First-principles data

According to EAM (force field), FeAl (No. 221) ((001)-plane biaxial strain: +1.6%, cell clamped out of plane) has a total energy per atom referenced to zero strain of 3.382 meV atom⁻¹ and a mean biaxial stress (tension positive) of 2.359 GPa.
At the PBE level, FeTeS (No. 14) (ε_[010] = +2%, uniaxial) shows a mean atomic volume of 17.6 A^3/atom.